{"compound": "TaPt5", "space_group": "C2/m", "system": "-1.5% biaxial strain in the (001) plane", "method": "MACE-MPA-0 (machine-learned potential)", "remark": "without LO-TO splitting", "top zone-centre optical mode [cm⁻¹]": 165}
{"compound": "monoclinic InGa₃N₃As", "space_group": "No. 8", "system": "+2% (010) biaxial strain", "method": "DFT-HSE06", "computed E_gap [eV]": 0.0}
{"compound": "LaYBi2O4Se2", "space_group": "Amm2", "method": "MACE-MPA-0 (machine-learned potential)", "mean atomic volume [Å³ per atom]": 19}
{"compound": "cubic Na3Sb", "space_group": "Fm-3m", "system": "-1% uniaxial strain along [001]", "method": "DFT-HSE06", "computed E_gap [eV]": 1.1, "lab value": "unstrained Na3Sb (α, P63/mmc): band gap = 1.1 eV"}
{"compound": "rhombohedral MgScS₂", "space_group": "No. 166", "method": "DFT-PBEsol", "mean atomic volume [Å³ per atom]": 17}
{"compound": "SiRu2O6", "space_group": "P-31m", "method": "HSEsol", "magnetization M [μ_B/atom]": 0.2}
{"compound": "TiTa2Nb3", "space_group": "P4/mmm", "system": "-1.5% uniaxial strain along [110]", "method": "CHGNet 0.3.0 (machine-learned potential)", "softest optical mode frequency at q = 0 (negative if unstable) [cm⁻¹]": 32.47}
{"compound": "orthorhombic ordered ScZn₀.₇₅Cd₀.₂₅Sn", "space_group": "No. 44", "method": "r2SCAN+D3(BJ)", "D(E) averaged from about 0.4 eV below to about 0.4 eV above E_F [states/eV per atom]": 0.394}
{"compound": "ZnAl2SiO6", "space_group": "R3", "method": "DFT-r2SCAN", "mean atomic volume [Å³ per atom]": 9}
{"compound": "NaKF2", "space_group": "R-3m", "method": "DFT (LDA)", "computed E_gap [eV]": 6.3}
{"compound": "orthorhombic NbW₂MoB₄", "space_group": "No. 38", "method": "DFT-PBEsol", "Debye characteristic temperature from elastic data [K]": 635.0}
{"compound": "cubic Ca₂AuSb", "space_group": "No. 225", "method": "PET-OMAD-S (machine-learned potential)", "formation enthalpy [eV per atom]": -0.9}